DFT results

## a-HfO2 with OH coverage of 6.7 nm⁻², C atom (in C5HF6O2; bonded to O and 2 C; one of 2 alike) of reacted hexafluoroacetylacetone (enol) (split into C5HF6O2 (on Hf) and H (on O)), coverage 0.84 per nm²
r2SCAN ΔSCF on r2SCAN+rVV10 geometries results
remark: not checked against measurements; one small patch, and a learned potential made the glass; other products may be lower
initial-state part of the C 1s shift (relative to C bonded to O and 2 C in gaseous Hhfac, a mean over 2 such atoms): -1.04 eV

## bare hexagonal La2O3(0001), C atom (in C3H9Si; bonded to 3 H and Si; one of 3 alike) of reacted SiMe3Cl (split into C3H9Si (on O) and Cl (on La)), coverage 0.83 per nm²
r2SCAN ΔSCF on r2SCAN+rVV10 geometries results
remark: not checked against measurements; other products may be lower
initial-state part of the C 1s shift (relative to C bonded to 3 H and Si in gaseous SiMe3Cl): -0.06 eV